Calculated properties

interstitial oxygen near the interface between amorphous Al2O3 and the underlying amorphous InGaZn4O7, 2.3 Å from interface 2 in a-Al2O3, bonded to 3 Al for q = 0 and to 3 Al for q = -2
functional: TASK
remark: one site in one model; a metastable level in HSE06; the defect moves or rebonds away from this site; not converged with the cell's size; the same calculation in HSE06 missed its lab check
transition level above valence band of amorphous InGaZn4O7 (0/-1): 0.68 eV
transition level above valence band of amorphous InGaZn4O7 (-1/-2): 0.41 eV

oxygen vacancy near the a-HfO2/a-InGaZn4O7 interface, at a depth of 2.0 Å in amorphous InGaZn4O7 from interface 2, with 1 Ga, 1 In and 2 Zn nearest neighbors
functional: HISS
remark: one site in one model; one charge is only metastable; the glass itself may hold the carrier; the defect moves or rebonds away from this site; includes a wider rearrangement of the stack; a lower structure may be missing; the same calculation in HSE06 missed its lab check
transition level above valence band of amorphous InGaZn4O7 (+2/0): 3.50 eV